Calculated properties

Calculations on a film of Pnma titanium monoboride (001) on P6<sub>3</sub>/mmc ruthenium(10-10) with r2SCAN+rVV10 yield a work of separation of 5.40 J/m², a shortest distance across of 2.12 Å and a contact potential of -1.22 eV.

With r2SCAN+rVV10, we obtain for a film of P4/mmm platinum manganese (001) on Fm-3m gadolinium antimonide (100) a work of separation of 2.58 J/m², a shortest distance across of 2.70 Å and a contact potential of 1.05 eV.